PBE+D3(BJ) run on trigonal Hf₂VSnSe₈ (space group P3̄m1), +4.5% shear strain between [11-20] and [1-100] finished: net magnetic moment μ = 0.09 Bohr magnetons per atom
GGA-PBE run on tetragonal V₄CoAs (space group P4/mcc) finished: net magnetic moment μ = 0.00 Bohr magnetons per atom
PBE+U run on NiSnO₂Cl₂, freestanding sheet, +1.5% uniaxial strain along a shortest lattice vector finished: net magnetic moment μ = 0.33 Bohr magnetons per atom
revTPSS run on tetragonal FePt₂Co (space group P4/mmm) finished: net magnetic moment μ = 1.41 Bohr magnetons per atom
GGA-PBE run on orthorhombic NdGeSi (space group Imma) finished: net magnetic moment μ = 1.17 Bohr magnetons per atom
rev-vdW-DF2 run on 1T-vanadium(IV) sulfide (space group P3̄m1), on the lattice of TiS2 finished: net magnetic moment μ = 0.32 Bohr magnetons per atom
HSE03 run on Bi2FeAlO6 (space group C2/m) (remark: doubtful: the k-mesh, or the interpolation on it, may be too coarse) finished: net magnetic moment μ = 0.19 Bohr magnetons per atom
WC run on BaMnO3 (space group P63mc), +1.5% biaxial strain in the (0001) plane, other dimensions held finished: net magnetic moment μ = 0.60 Bohr magnetons per atom